First-principles data

Calculations on MnIn3V2O9 (space group No. 40) with r2SCAN yield a maximum atom-resolved spin moment of 4.410 μB.

With PBEsol, we obtain for Al5Ga5C6As2 (space group No. 156) ((0001) in-plane biaxial strain of +0.5%) a volume of 14.3 Å^3/atom.

With PET-OMat-S (machine-learned potential), we obtain for Ni3PtFe4 (space group No. 123) a minimum optical phonon frequency ω_min at the Γ point (imaginary modes negative) of 113.4 cm⁻¹.

With PBE+U, we obtain for Al4GdNd3O12 (space group No. 6) an a-axis length of 5.355 angstrom, a unit cell dimension b of 7.569 angstrom, a length of lattice vector c of 5.356 angstrom and a conventional-cell β of 90.10 °.